Simulation summary

a-InGaZnO₄ (cooling rate 3 K/ps), Ga atom (bonded to 4 O; 3.78 Å from the defect) at an O vacancy holding one H (charge +1; as H on metal; the missing O was bonded to 3 In and 1 Zn; nearest metals Zn at 2.0 Å, In at 2.0 Å, In at 2.7 Å, In at 3.1 Å and Ga at 3.3 Å) by DFT (r2SCAN) (remark: not checked against measurements; a learned potential made the glass; without the cell's charged background, about 0.2 eV higher per unit of positive charge; with the core hole its sign may differ) -> initial-state Ga 1s binding-energy shift (relative to its element's mean in the defect-free film) -0.05 eV, initial-state Ga 1s binding-energy shift (relative to the same atom without the defect) 0.01 eV